DFT results

## LiPrNiSn (F-43m)
HSE results
remark: 4f levels left out
calculated Eg^dir: 1.10 eV

## Cs2BeSiO4 (C2)
r²SCAN+rVV10 results
formation energy: -2.6 eV atom⁻¹